Formula; Symmetry; Case; Method; Remark; Result
monoclinic HfO2(001) hydroxylated to 7.6 bridged OH groups/nm²; -; "O atom (in C9H21O3Ti; bonded to C and Ti; one of 2 alike) of the adsorbed product of the step O-H* + Ti(OiPr)4 → O-Ti(OiPr)3* + iPrOH, adsorbed at a surface density of 0.95 × 10¹⁴ per cm²"; r2SCAN ΔSCF on r2SCAN+rVV10 geometries; "not checked against measurements; the product may have lower forms"; "O 1s core-level shift (CLS) vs. O bonded to C and Ti in gas-phase Ti(OiPr)4 -0.43 eV; initial-state part of the O 1s shift (relative to O bonded to C and Ti in gaseous Ti(OiPr)4) 0.67 eV; final-state (screening) part of the O 1s shift (relative to O bonded to C and Ti in gaseous Ti(OiPr)4) -1.10 eV"
Si2N2O (amorphous, surface groups per nm²: 1.7 NH2, 3.4 OH, 3.4 NH); -; etch step (*NH)2(*O)Si(OH) + HF(g) → (*NH)2(*O)SiF + H2O(g) (HF replacing OH), central Si with r(Si–O) = 1.62, 1.66 Å and r(Si–N) = 1.70, 1.73 Å before reaction, scissile bond 1.62 Å, A_cell = 1.18 nm²; transition-state theory on r2SCAN+rVV10; "this method missed its lab check on barriers; its edge-sharing tetrahedra may be unusually reactive; one patch of a glass that a learned potential made; one site of one small amorphous model; the surface is metastable, as it has a lower form"; "base-10 logarithm of the first-order rate constant in s⁻¹ for reaction of the adsorbed reactant at 25 °C -12.6; base-10 logarithm of the first-order rate constant in s⁻¹ for reaction of the adsorbed reactant at 250 °C -1.9; base-10 logarithm of the first-order rate constant in s⁻¹ for reaction of the adsorbed reactant at 600 °C 3.8"
rupture of the Si-N bond of Si(NHSiH3)(NH2)2-NHSiH3 (cluster model of silicon nitride) in aqueous solution by the anion HO2⁻ with its O-O bond kept; -; 3 additional explicit H₂O, etchant at 1 mol L⁻¹, associative reaction path; r2SCAN-D4/SMD//B3LYP-D4; "this method missed its lab check; ωB97M-V's Si-N barriers are far below those from measured etch rates"; "overall free-energy barrier ΔG‡ (25 °C, largest climb from the reactants or any earlier minimum) 40.3 kJ/mol; log10 of the Eyring rate constant per bond (s⁻¹) at 25 °C and 1 M etchant 5.7"
the gas-phase ion-pair formation e⁻ + V(NtBu)I3 → VI3⁻ + NtBu⁺ (rearranged) + e⁻; -; -; ωB97M-V//ωB97X-D3(BJ); "not checked against measurements; far from the other functionals; the double hybrid and the other functionals disagree"; reaction threshold energy from thermochemistry at 0 K 5.97 eV
amorphous InZnO_x (In/Zn = 1/2); -; O atom (bonded to 1 In and 2 Zn at 1.92 to 2.07 Å), quenched structure 3, no defects; LAK on r2SCAN geometries; "such values missed their lab check; a learned potential made the glass"; NQCC C_Q for ¹⁷O 4.16 MHz
amorphous Ga-Zn oxide (Ga:Zn = 5:1); -; "O atom (bonded to 3 Ga; 2.84 Å from the defect) at an O vacancy with one H 2.0 Å away (charge -1; as H on metal; the missing O was bonded to 3 Ga; the metals nearest to the vacant site are Ga at 1.2 Å, Ga at 1.5 Å, Ga at 2.9 Å, Ga at 3.3 Å and Ga at 3.5 Å)"; r²SCAN; "not checked against measurements; a learned potential made the glass; metals trap two of the electrons; includes a lasting rearrangement of the glass; without the cell's charged background, about 0.2 eV higher per unit of positive charge; with the core hole its sign may differ"; "initial-state O 1s core-level binding energy shift relative to the O average in the defect-free film 0.84 eV; initial-state contribution to the O 1s binding energy shift, referenced to the same atom with no defect present 0.22 eV"
cubic yttrium oxide; Ia-3; bismuth atom occupying an yttrium lattice site (BiY), charge -3, spin 1/2, on the Y site with 6 O at a mean 2.28 Å, about C1 symmetry, nucleus: Y with 6 O at 2.13 to 2.48 Å, 3.28 Å from the atom with the most spin; PBEsol on HSE06 geometries; this charge is never the stable one; Voronoi spin population of the atom 0.087 electrons
the reaction CH2N* → HCN* + H* on Al-terminated θ-CuAl2(001) precovered with 8.2 N per nm²; -; 1.46 nm² cell; r2SCAN+rVV10//rev-vdW-DF2; "the same calculation in rev-vdW-DF2 missed its lab check on clean surfaces' barriers; the layer has a lower arrangement that the search missed; the surface itself rearranges; the layer rearranges into a higher form than its reference, and a lower one may exist; the search may have missed a lower arrangement of the layer; may include a further rebuilding of the surface"; change in transition-state energy from the clean surface, with both energies relative to the gas -0.90 eV
reaction Mo(CH2CHCH2)Cp(CO)2* → Mo(CH2CHCH2)(CO)2* + (Cp)* on Mo(110) precovered with 4.6 O per nm²; -; in-plane cell area 1.75 nm²; rev-vdW-DF2; "the barrier may be too high, as the path starts above the reactants' lowest state; DFT didn't follow the whole path"; "transition-state Mo–C bond length for the bond being broken 2.30 angstrom; transition-state imaginary-mode wavenumber with immobile slab atoms, sign dropped 72 1/cm; net Bader charge of the adsorbate at the transition state -2.81 e; ZPE correction to the forward barrier -0.13 eV"
hydroxylated anatase TiO2(001), with 4.7 terminal OH per nm²; -; "O atom (in CHO2; bonded to C, and to Ti of the surface; one of 2 alike) of the adsorbed product of the step OH* + HCOOH → O2CH* + H2O, coverage 0.78 per nm²"; PBEsol ΔSCF on r2SCAN+rVV10 geometries; "not checked against measurements; the real surface's full reconstruction is left out; the product may have lower forms"; O 1s binding energy minus that of O bonded to C in gaseous HCOOH -0.92 eV
Al on Si's site near the interface of SiO2 on the polar faces of 4H-SiC; -; 1.4 Å into the 4H-SiC from interface 2, the C face, (000-1), of 4H-SiC against SiO2, at a site bonded to 4 C; r²SCAN; "one site in one model; shallow levels aren't counted"; "lowest-formation-energy charge state with the Fermi level at the valence band edge of 4H-SiC 0.00 e; stable charge state for EF at the 4H-SiC conduction band minimum -1 e"
a-SiO2 (4.1 OH/nm²); -; "band of the symmetric C-H stretch of CH2 bonded to C and N (the higher in wavenumber of 2 such; one mode per cell) at the reacting site before the step (O)2Hf(NEtMe)2* + H2O → (O)2Hf(NEtMe)(OH)* + HNEtMe (earlier: Hf(NEtMe)4 binds at O-H and loses NEtMe as HNEtMe, then the grafted group loses NEtMe as HNEtMe to another O-H), in-plane cell area of 1.5 nm²"; GGA-PBEsol; "not checked against measurements; one small patch, and a learned potential made the glass; rough, from few k-points"; sum of the two in-plane components of the infrared intensity per cell 42 km/mol
amorphous In-Zn oxide (In:Zn = 1:1); -; "H atom (of a hydroxyl; nearest O at 0.978 and 1.98 Å; its O has In at 2.16 Å (which has 6 O), In at 2.22 Å (5 O)) at interstitial H (charge -1; as a hydroxyl; nearest metals Zn at 2.5 Å, In at 2.6 Å, In at 2.8 Å, Zn at 2.8 Å and In at 3.5 Å)"; LAK on r2SCAN geometries; "such values missed their lab check, which had only other elements; a learned potential made the glass; it may ionize in a larger cell; metals trap two of the electrons, and in HSE06 such forms are almost never as stable as charge +1; includes a lasting rearrangement of the glass"; "²H quadrupole coupling constant C_Q 0.256 MHz; electric field gradient asymmetry parameter 0.03"
amorphous 4:1:1 indium-gallium-zinc oxide; -; "Zn atom (neighbours O at 2.00, 2.04, 2.10, 2.18 and 2.20 Å; nearest metal In at 3.09 Å), quenched structure 6, no defects"; r2SCAN ΔSCF; "not checked against measurements; a learned potential made the glass"; Zn 2p XPS binding energy shift vs. the mean over Zn atoms in the defect-free film -0.19 eV
freestanding (110)-oriented rutile TiO2 (P42/mnm) film 6 cation layers thick; -; unpassivated slab, 2×1 in-plane supercell, 1 Zr in place of Ti per 38 Å², dopants mid-slab; r2SCAN+rVV10; "not checked against measurements; the k-mesh can miss a band edge"; "IP (surface with the higher vacuum level) 7.72 eV; IE (lower-E_vac face) 7.51 eV; electron affinity χ on the side with the higher vacuum level 5.45 eV; electron affinity of the surface with the lower vacuum level 5.23 eV; theoretical VBM–CBM gap (counting any surface states) 2.28 eV"
CH3 adsorbed on Si-terminated tetragonal MoSi2(112) precovered with 1.8 C6H6 per nm²; -; 1.65 nm² cell; RPBE//rev-vdW-DF2; "the same calculation in rev-vdW-DF2 missed its lab check on clean surfaces; an adsorbed state may be short-lived"; adsorption energy ΔE_ads (exothermic negative) -2.13 eV
tetragonal tungsten disilicide (WSi2); I4/mmm; iron atom occupying a tungsten lattice site (FeW), Δμi ≤ 0 and vacancy E_f ≥ 0 as the only bounds on the rich limits, no limits from other compounds; RPBE on r2SCAN geometries; "not checked against measurements; may not be converged with the cell's size"; "Fe impurity formation energy in the W-rich limit, referenced to bulk Fe 0.93 eV; Fe impurity formation energy in the Si-rich limit, referenced to bulk Fe 0.02 eV"
a single Fe adatom on Rh(110); -; -; RPBE; the same calculation in r2SCAN+rVV10 missed its lab check on barriers; "Ed (hopping, easiest direction) 0.409 eV; second-lowest directional hopping barrier for surface diffusion 1.268 eV; Ea (exchange mechanism, adatom with surface atom) 0.678 eV"
the reaction AlH(CH3)2* → AlH(CH3)* + CH3* on Al/Ni-terminated NiAl(110) precovered with 7.5 Cl per nm²; -; 0.94 nm² cell; r2SCAN+rVV10//rev-vdW-DF2; "this method puts whole depositions too far uphill; the layer rearranges into a higher form than its reference, and a lower one may exist"; reaction energy for separately adsorbed reactants and products -0.44 eV
Ru(0001) with one hcp-bound O atom per four top-layer Ru atoms (2×2 periodicity); -; "C atom (in C12H9Co2O6; bonded to O and Co, and to O and Ru of the surface) of reacted dicobalt hexacarbonyl tert-butylacetylene (split into C12H9Co2O6 (on O and Ru) and H (on Ru)), adsorbed at a surface density of 0.57 × 10¹⁴ per cm²"; PBEsol ΔSCF on r2SCAN+rVV10 geometries; "not checked against measurements; other products may be lower"; core-level C 1s binding-energy shift (relative to C bonded to O and Co in gaseous CCTBA, a mean over 6 such atoms, after adding the adsorbate-free surface's work function) -1.41 eV
S substituted for the threefold-coordinated N of a dangling bond backed by three Ga, near the interface of SiO2 with the polar faces of GaN; -; interface 2 (SiO2 on N-polar GaN(000-1)), 1.1 Å into the GaN; TASK; "one site in one model; a metastable level in HSE06; the defect moves or rebonds away from this site; the same calculation in HSE06 missed its lab check"; (+2/+1) charge transition level above the VBM of GaN 0.79 eV
interstitial-type O defect near the boundary of non-crystalline HfO2 on non-crystalline In3GaZn2O8; -; 0.3 Å into the amorphous In3GaZn2O8 from interface 2, bonded to 1 Hf + 1 In + 1 O at charge 0, bonded to 2 Hf + 1 In at charge -2, Fermi level at the VBM of amorphous In3GaZn2O8, against O2 molecules; HISS; "one site in one model; its depth differs with its charge; not checked against measurements"; E_f (q = -2) 6.15 eV
interstitial-type H defect near the boundary of non-crystalline ZrO2 on non-crystalline Al2O3; -; 1.6 Å inside a-ZrO2 from interface 2, coordinated by 1 O (q = +1) or 2 Zr (q = -1); r²SCAN; "one site in one model; a metastable level in HSE06; the H stays a proton, with its electrons on the stack's own atoms; its depth differs with its charge; the same calculation in HSE06 missed its lab check"; ε(0/-1) − E_VBM, a-ZrO2 1.49 eV
threefold-coordinated Ga with a dangling bond, bonded to two As and one O, near the interface of Al2O3 on the Ga-terminated GaAs(001) surface; -; 0.8 Å into the GaAs from interface 1, the upper cation-terminated (001) face of GaAs against Al2O3, total charge 0, reaction: among the atoms of Ga• + HF, a step that breaks As-Ga, Al-O and F-H and forms Al-F; r²SCAN; "one path at one site in one model; a more direct path may be much lower; the start is hardly a minimum; not checked against measurements"; energy barrier from the initial state to the transition state 0.00 eV